Calculated properties

CH3CH(CH)NC(CH3)NCH(CH3)CH3 adsorbate on the Al/Co-terminated CoAl(110) facet
functional: optB88-vdW//rev-vdW-DF2
remark: the same calculation in rev-vdW-DF2 missed its lab check; the program warned about an electronic state
formation energy referenced to gas-phase CH4, NH3 and H2: 5.64 eV

the gas-phase dissociation GeCl3(SMe)⁺ → GeCl2(SMe) + Cl⁺
functional: ωB97M-V//ωB97X-D3(BJ)
remark: not checked against measurements
0 K dissociation energy: 7.39 eV

OH-terminated α-quartz SiO2(0001) (geminal silanols, 9.7 OH/nm²), etch step (*O)2SiF2 + CHF3(g) → (*O)SiF3 + *OCHF2 (CHF3 breaking the Si-O back bond), cell area 1.44 nm²
functional: transition-state theory on rev-vdW-DF2//r2SCAN+rVV10
remark: r2SCAN+rVV10 missed its lab check on barriers
decadic logarithm of the barrier-crossing frequency per vacant site in s⁻¹ from the gas at 1 Torr and 25 °C: -43.4
decadic logarithm of the barrier-crossing frequency per vacant site in s⁻¹ from the gas at 1 Torr and 250 °C: -24.7
decadic logarithm of the barrier-crossing frequency per vacant site in s⁻¹ from the gas at 1 Torr and 600 °C: -14.5
log10 of the rate constant in s⁻¹ for reaction from the adsorbed state at 25 °C: -37.3
log10 of the rate constant in s⁻¹ for reaction from the adsorbed state at 250 °C: -17.0
log10 of the rate constant in s⁻¹ for reaction from the adsorbed state at 600 °C: -6.1

amorphous InGaZnO4, O atom (bonded to 1 In, 1 Ga and 1 Zn at 1.83 to 2.06 Å), quenched structure 6, no defects
functional: r2SCAN with semicore states
remark: such values missed their lab check; a learned potential made the glass; the sign means little, as η is near 1
C_Q (e²qQ/h) of ¹⁷O: 5.52 MHz

Cl-atom loss on electron ionization of gaseous WH2Cl2 (products: WH2Cl⁺ + Cl + 2 e⁻)
functional: r2SCAN-D4//ωB97X-D3(BJ)
remark: not checked against measurements
0 K thermochemical threshold energy: 12.98 eV

reaction Si(SiH3)2(OH)-SiH3 + HF (Si-Si cleavage, aqueous, Si cluster model), 1 further explicit water, etchant at 1 mol/L, associative path
functional: r2SCAN-D4/SMD//B3LYP-D4
remark: this method missed its lab check; no saddle was found, so a constrained structure stands in for it
free-energy change at 25 °C on going from the separated reactants to the second transition state (in which Si–Si breaks and H is transferred): 140.6 kJ mol⁻¹

CH on C/Ir(111) at an C precoverage of 3.9 atoms/nm², supercell area of 1.03 nm²
functional: optB88-vdW//rev-vdW-DF2
remark: the same calculation in rev-vdW-DF2 missed its lab check on clean surfaces; the search may have missed a lower arrangement of the layer
formation energy w.r.t. CH4(g) + H2(g): 0.94 eV
change in adsorption energy relative to the clean surface (positive = weaker binding): 0.45 eV

cubic Y2O3, Si–vacancy complex (Si_Y–V_O), most stable configuration of each charge state
functional: r2SCAN meta-GGA
remark: the supercell may bias an open shell's anisotropy; not checked against measurements
minimum principal component of the elastic dipole tensor, charge state +2, Fermi level at the valence band maximum (positive for expansion): -14.7 eV
middle of the three eigenvalues of the elastic dipole P, charge state q = +2, Fermi level pinned at the VBM, P > 0 for expansion: -12.6 eV
largest principal value of the elastic dipole tensor in charge state +2 with the Fermi level at the VBM (positive for lattice expansion): -8.5 eV

In0.25Ga0.75N (10-10) surface, otherwise clean, reaction Mg(C5H5)2(g) + NH2* → NH(MgC5H5)* + C5H6(g) (exchange with a surface group; the two bonds swap partners) at a surface Ga atom, H on an adjacent N, 1.39 nm² surface cell
functional: ωB97M-V//r2SCAN+rVV10
remark: not checked against measurements; one random arrangement of the alloy
net reaction energy including product desorption, from separated reactants to separated products: -0.40 eV
pre-desorption reaction energy, from separated reactants to adsorbed products: -1.54 eV
desorption energy of the gas-phase product: 1.14 eV

amorphous mixed oxide of indium, gallium and zinc in the atomic proportions 4:1:1, O atom (bonded to 3 In and 1 Zn; 2.59 Å from the defect) at an O vacancy holding one H (charge -1; as H on metal; the missing O was bonded to 3 In and 1 Ga; nearest metals In at 2.2 Å, In at 2.2 Å, Ga at 2.6 Å, In at 2.9 Å and In at 3.0 Å)
functional: r2SCAN meta-GGA
remark: such values missed their lab check; a learned potential made the glass; metals trap two of the electrons, and in HSE06 such forms are almost never as stable as charge +1; includes a lasting rearrangement of the glass
C_Q (e²qQ/h) of ¹⁷O: 3.31 MHz
electric-field-gradient (EFG) asymmetry η: 0.29

molybdenum interstitial in amorphous Si4O5N2, averaged over the lowest-energy site in each cell
functional: r2SCAN meta-GGA
remark: not checked against measurements; a learned potential made the glass; inside a band
(+3/+2) charge transition level above the VBM: -0.11 eV

Ruddlesden-Popper Ca2TiO4, (001) film at -2% biaxial strain, space group Pbca, the ideal Ruddlesden-Popper cell's axes a ≤ b
functional: PBEsol on r2SCAN+rVV10 geometries
remark: not checked against measurements
⟨Z*aa⟩ of O: -2.90 e
avg. O Born effective charge (BEC, bb component): -2.90 e
average Born effective charge of O along the c axis: -2.65 e

pristine RuAl (110) facet, C atom (bonded to H and 2 C; one of 2 alike) of intact adsorbed NiCp2, adsorption density 1.00 nm⁻²
functional: r2SCAN ΔSCF on r2SCAN+rVV10 geometries
remark: not checked against measurements; partly dissociated, with a bond stretched by over 18%
C 1s chemical shift from carbon bonded to 4 H in the free CH4 molecule, vacuum-referenced by adding the adsorbate-free surface's work function: -2.33 eV
initial-state (IS) shift of the C 1s core-electron binding energy from that of C attached to 4 H in gaseous CH4, corrected by adding the adsorbate-free surface's work function: 1.90 eV
screening contribution to the C 1s binding energy shift with respect to C bound to 4 H in gaseous CH4, with the work function of the adsorbate-free surface added: -4.23 eV

the reaction Ta(N(CH3)2)2(NH2)* → Ta(HN(CH3)2)(N(CH3)2)(NH)* on N-terminated ε-TaN(10-11)
functional: r2SCAN+rVV10//rev-vdW-DF2
remark: the same calculation in rev-vdW-DF2 missed its lab check
intrinsic activation energy of the surface step, from the adsorbed reactant: 1.16 eV

beta-Si3N4, Ti interstitial defect (Ti_i), charge 0, spin 1, about Ci symmetry, nucleus: Ti with 6 N at 2.44 to 2.46 Å and 6 Si at 2.71 to 2.81 Å, part of the defect and with the most spin
functional: DD-PBE0 on HSE06 geometries
remark: this charge is never the stable one
spin density integrated over the atom's Voronoi cell: 1.616 electrons

amorphous mixed oxide of indium, gallium and zinc in the atomic proportions 3:1:2, O atom (bonded to 3 In and 1 Ga at 1.94 to 2.28 Å), quenched structure 4, no defects
functional: LAK on r2SCAN geometries
remark: such values missed their lab check; a learned potential made the glass
C_Q (e²qQ/h) of ¹⁷O: -2.77 MHz

amorphous Ga2O3, Ga atom (bonded to 4 O; 2.66 Å from the defect) at an O vacancy (charge +2; the missing O was bonded to 3 Ga; nearest metals Ga at 1.9 Å, Ga at 2.0 Å, Ga at 2.1 Å, Ga at 2.7 Å and Ga at 2.9 Å)
functional: r2SCAN meta-GGA
remark: such values missed their lab check; a learned potential made the glass
⁷¹Ga QCC (C_Q): -16.1 MHz
electric-field-gradient (EFG) asymmetry η: 0.42

amorphous HfO2 with 6.7 OH per nm², (cyclopentadienyl)tris(dimethylamido)hafnium adsorbed on a full inhibitor layer of pyrrole (bound by pyrrole + OH* → C4H4N* + H2O; 3.3 per nm²), less one molecule per cell,, 1.19 nm² cell
functional: transition-state theory on rev-vdW-DF2//r2SCAN+rVV10
remark: not checked against measurements; one patch of a glass that a learned potential made; with estimated vibrations
Arrhenius activation energy for molecular desorption (250 °C): 1.12 eV
log10 k_des (k_des in s⁻¹) for desorption of the intact molecule at 150 °C: 5.7
log10 k_des (k_des in s⁻¹) for desorption of the intact molecule at 250 °C: 8.3
log10 k_des (k_des in s⁻¹) for desorption of the intact molecule at 350 °C: 10.0

carbon-doped oxide (SiCOH) with two CH3 for every three Si (amorphous Si27C18O45H54 model), reaction Si-CH3 + H2 → Si-H + CH4 of one molecule with one Si-CH3 bond, attack on Si bonded to 3 O and 1 C, cleaving one typical 1.83 Å bond to C that carries 3 H and 1 Si, at 109°, 110° and 113° to that bond
functional: r2SCAN+rVV10
remark: not checked against measurements; the glass is a bond-switching model
encounter complex energy relative to the infinitely separated molecule and glass: -0.09 eV

elementary step *N(CH3)2 + *NH3 → *HN(CH3)2 + *NH2 on the Mo(321) surface
functional: rev-vdW-DF2
remark: not checked against measurements
surface reaction energy ΔE, each adsorbate in its own cell: -0.09 eV

F on O's site in amorphous In-Ga-Zn oxide (In:Ga:Zn = 2:2:1), at an O site originally bonded to Ga at 1.86 Å, In at 2.09 Å, In at 2.23 Å, Fermi level at the conduction band minimum, against ½F2 and ½O2
functional: HSE06 (relaxed in HSE06)
remark: a learned potential made the glass; not checked against measurements; one site in one model
ΔEf (charge +1): -1.02 eV
ΔEf (charge -1): 0.28 eV

Ta (Im-3m, cubic), freestanding nanowire (growth direction [100], diameter 1.06 nm), 16 atoms/cell
functional: r2SCAN meta-GGA
remark: magnetic here, unlike the bulk, perhaps spuriously
mean relative bond-length change Δd/d0 on relaxing the ideal bulk-truncated structure: -2.6 %
greatest width of the nanowire between atomic centres: 9.3 Å

H2O2-induced oxidation in water of the Ge–Si linkage in a Ge(SiH3)2(OH)–SiH3 cluster representing SiGe, multistep oxidation in 1 M etchant with 3 extra explicit solvent waters
functional: r2SCAN-D4/SMD//B3LYP-D4
remark: this method missed its lab check
reactant-complex free energy at 25 °C, referenced to the free reactants: 13.3 kJ mol⁻¹
ΔG‡(TS1) relative to separated reactants (Si–O formation + 2 H transfers, 25 °C): 62.4 kJ mol⁻¹
ΔG(IM1) vs. separated reactants (bond intact, 25 °C): 52.3 kJ mol⁻¹
relative free energy of TS2 at 25 °C (Ge-Si cleavage, separated reactants taken as zero): 64.0 kJ mol⁻¹
ΔG(separated reactants → intermediate 2) at 25 °C (bond cleavage with no replacement): 49.9 kJ mol⁻¹
Gibbs energy of the third transition state relative to the separated reactants (Ge-O forms, O-O breaks and 2 H transfers, 25 °C): 67.0 kJ/mol

gas-phase dissociative attachment (e + TaCl(NH2) → NH2 + TaCl⁻)
functional: PBE0-D3(BJ)//ωB97X-D3(BJ)
remark: not checked against measurements; a ground state's spin is unsure
0 K thermochemical threshold energy: 3.43 eV

wurtzite GaN alloyed with B at 4.17% of the cation sites, (0001) film, biaxial strain ε = +1%, one quasi-random cation arrangement in a Ga46B2N48 cell
functional: DFT-LDA
remark: not checked against measurements
thickness coupling coefficient kt²: 2.0 %

OAc⁻ formation by electron attachment to gas-phase AcOH with loss of a neutral hydrogen atom, parent molecule: acetic acid
functional: B2GP-PLYP-D3(BJ)//ωB97X-D3(BJ)
remark: not checked against measurements
0 K thermochemical threshold energy: 1.36 eV

amorphous In-Ga-Zn oxide (In:Ga:Zn = 5:1:3), O atom (bonded to 3 In and 1 Zn; 3.02 Å from the defect) at an O vacancy holding two H (charge +2; as one H on metal and a hydroxyl; the missing O was bonded to 2 In and 1 Zn; nearest metals In at 2.0 Å, In at 2.1 Å, Zn at 2.3 Å, In at 3.2 Å and Zn at 3.3 Å)
functional: r2SCAN meta-GGA
remark: not checked against measurements; a learned potential made the glass; without the cell's charged background, about 0.2 eV higher per unit of positive charge; with the core hole its sign may differ
initial-state oxygen 1s core-electron binding energy minus its mean value in the film without defects: 0.89 eV
ΔEB(O 1s, initial state) with respect to the same site in the defect-free cell: -0.16 eV

oxygen-deficient Ga-doped rutile TiO2 (2 Ti-site Ga and 1 O vacancy in 8 f.u.), most energetically favorable configuration examined, (110) film with 0% biaxial misfit strain, symmetry Cm, ideal rutile parent-cell axes a ≤ b
functional: DFT-LDA
remark: the same calculation in PBEsol on the r2SCAN+rVV10 structure missed its lab check; for one orientation of the dopants
optical relative permittivity parallel to a: 6.14
high-frequency dielectric constant along b: 6.14
high-frequency dielectric constant along c: 7.02

intermediate in the aqueous cleavage of the Si-H bond of SiH(SiH3)2-H (a cluster model of silicon) by F⁻, 4 further explicit waters, etchant at 1 mol/L, associative path; at this point: adduct
functional: ωB97M-V/SMD//B3LYP-D4
Wiberg bond index (WBI) for the Si-H bond to the departing group: 0.76
intrinsic atomic orbital (IAO) charge on the Si center: 0.42 e
IAO charge on the leaving H: -0.28 e
Wiberg bond index of the newly formed Si–F bond: 0.26

Ti substituting for Rh at the Σ3 (111)[1-10] symmetric tilt grain boundary in RhAl with the CsCl structure, area per solute atom of 0.61 nm²
functional: r2SCAN meta-GGA
remark: not checked against measurements; the fracture surfaces are metastable
change in ideal work of separation per segregant atom, Rice-Wang thermodynamic model, segregant at its most favourable site on either fracture surface (negative if embrittling): -0.92 eV
change in ideal work of separation per area, solute in its most stable free-surface site on either side: -0.24 J/m2
surface segregation energy from a substitutional site in bulk RhAl, solute at its most stable site on either fracture surface (negative if bound): -2.11 eV

He–Fe pair (neutral atoms, isolated), lowest-lying state found, measured from the free-atom dissociation limit
functional: scalar-relativistic LDA
remark: not checked against measurements
potential energy of interaction with the atoms 0.25 Å apart: 752.1 eV
potential energy of interaction with the atoms 0.3 Å apart: 490.1 eV
potential energy of interaction with the atoms 0.35 Å apart: 329.6 eV
potential energy of interaction with the atoms 0.4 Å apart: 228.4 eV
potential energy of interaction with the atoms 0.45 Å apart: 162.7 eV
potential energy of interaction with the atoms 0.5 Å apart: 118.9 eV

breakdown of SiCl2CH3 already adsorbed on cobalt (0001) into CH3* and SiCl2*
functional: r2SCAN+rVV10//rev-vdW-DF2
remark: the same calculation in rev-vdW-DF2 missed its lab check
intrinsic activation energy of the surface step, from the adsorbed reactant: 0.88 eV